Computed values

Task: estimate the TASK result for a Ga dangling bond (backed by two As and one O) near the interface of Al2O3 on Ga-terminated GaAs(001) (0.7 Å into the GaAs from interface 1, the upper cation-terminated (001) face of GaAs against Al2O3) (remark: one site in one model; the same calculation in HSE06 failed its lab check on Si and SiC).
Answer: ε(+1/-1) − E_VBM, GaAs 1.10 eV